When a surface Au atom (bonded to H and 9 Au; 0.1 Å above the adsorbate-free surface's top heavy atom; one of 3 alike) beside the adsorbed product of the step SiH4 → SiH3* + H* on bare Au(111) (coverage 0.86 per nm²) is calculated with RPBE ΔSCF on r2SCAN+rVV10 geometries (remark: its lab check passed, but had no case like this; the real surface's full reconstruction is left out; the product may have lower forms), the binding energy of the Au 4f7/2 photoemission line (zero at the Fermi level, calibrated using one measured line) is 83.76 eV and the EB(Au 4f7/2) − EB(substrate Au 4f7/2) is -0.18 eV.